monoclinic HfO$_2$, Cu–Ba defect pair ($\mathrm{Cu_{i}}$–$\mathrm{Ba_{Hf}}$), charge -3, atom: Ba with 7 O at 2.39 to 2.63 Å and 1 Cu at 2.97 Å, part of the defect by PBEsol ΔSCF on r²SCAN geometries (remark: such values missed their lab check, which had only other elements) => Ba 3d core-level binding energy shift relative to substitutional Ba on the Hf site in charge state -2 -0.08 eV